First-principles data

orthorhombic K$_2$HgCl$_4$·H$_2$O (space group Pbam)
functional: r²SCAN
electron mass (along b): 0.59 m_e
electron mass (along c): 0.65 m_e
electron mass (along a): 0.87 m_e

LiGdS2 (space group I41/amd)
functional: r²SCAN
electron mass (in the ab plane): 0.83 m_e
electron mass (along c): 0.61 m_e